Task: estimate the rev-vdW-DF2 result for the (1 1 0) surface of tetragonal germanium disulfide [I4̄2d] (5.9 Å thin film).
Answer: CBM depth below vacuum 4.43 eV

Q: What does DFT-LDA give for a two-dimensional structure of r-boron nitride [R3m] (4 ML) (remark: doubtful)?
A: The valence band maximum below the vacuum level is 6.27 eV.

Q: What does GGA-PBEsol give for a Cl substitutional on O (Cl_{O}) (site 2 of 6) in CuZnO₂ [P3m1] (substituted fraction x = 1/18)?
A: The energy of substitution is 0.65 eV.

Task: estimate the mBJ result for ordered HfSn₀.₅Si₀.₂₅Ge₀.₂₅O₄ [P4̄m2].
Answer: harmonic average of the effective mass of holes over crystal directions 1.775 m₀

Q: What does DFT-LDA give for the (110) surface of LaB5C [P4mm] (8.8 Å film)?
A: The work function Φ is 5.05 eV.

Task: estimate the MACE-MPA-0 (machine-learned potential) result for TiRuO4 [P-421m].
Answer: Voigt–Reuss–Hill shear modulus 66.88 GPa, modulus of elasticity (Hill average) 181.4 GPa, C11 251.3 GPa, C12 204.8 GPa, C13 169.2 GPa and C33 299.6 GPa

Q: What does B3LYP give for ordered W₀.₅Mo₀.₅O₃ [P4cc]?
A: The theoretical widest DOS gap near the Fermi level EF is 2.272 eV and the theoretical E_LUMO − E_HOMO is 2.272 eV.

Q: What does GFN1-xTB (tight binding) give for Al₃As₂P [Cmc2₁]?
A: The V/N is 21.5 Å3/atom.

Task: estimate the PBE+D3(BJ) result for CsCl-type cesium hydride (remark: doubtful: it includes the strain energy of another functional's geometry).
Answer: formation energy from the elements -0.18 eV/atom
In experiments on CsH (rock-salt, Fm-3m), the formation enthalpy is -54.2 kJ/mol (298 K).

Q: What does r²SCAN give for the (1 0 0) surface of CsCNS [Pnma] (11.9 Å thin film)?
A: The theoretical minimum direct band gap is 4.895 eV.

Task: estimate the r2SCAN+D3(BJ)-ATM result for Sn2SiGeO8 [P1].
Answer: V/N 15.9 Å3/atom

Q: What does GGA-PBEsol give for Sb substituting for Ge in a sheet of GeTiO3 (16.7% Sb)?
A: The total magnetization of the cell is 1 μB and the maximum site-projected spin moment is 0.115 μB.